First-principles data

Compound & Case & Theory & Remark & Shortest adsorbate–surface F–W distance [Å] & Maximum F–W bond distance to the substrate [Å] & Height relative to the topmost heavy atom of the surface before adsorption [Å] \\
\hline
bare W(110) & F atom (bonded to 2 W of the surface) of reacted NF3 (split into N (on W) and 3 × F (on W)), coverage 0.88 per nm² & r2SCAN+rVV10 & other products may be lower & 2.10 & 2.15 & 1.7 \\